{"compound": "TiSi2O6 glass", "system": "one CH4 molecule, at one cell's bottleneck, in a ring of 3 Ti, 4 Si and 7 O atoms, centred 2.17 Å from the nearest atom of the undisturbed glass, closest contact H to O 2.09 Å", "method": "PBE0-D3(BJ) on r²SCAN+rVV10 geometries", "remark": "not checked against measurements; a learned potential made the glass; counted from a lower form of the glass", "barrier to diffusion (highest point of the easiest path through the glass, relative to the lowest site) [eV]": 1.84}